With r2SCAN meta-GGA, we obtain for the (100) surface plane of B1 strontium telluride an ionization potential (IP) of 4.72 eV.